excess Na atom in non-crystalline Cu50Zr50, inserted into the largest voids, then relaxed, average over sites; DFT (r2SCAN) (remark: a learned potential made the glass); net Bader charge on Na at the saddle point of the lowest-barrier jump: 0.69 e; V_B(Na) at the TS of the lowest-E_a hop: 7.7 Å^3; local magnetic moment of Na at the transition state of the lowest-barrier jump: 0 Bohr magnetons; nearest-neighbour distance of Na at the saddle point of the lowest-barrier hop: 2.53 Å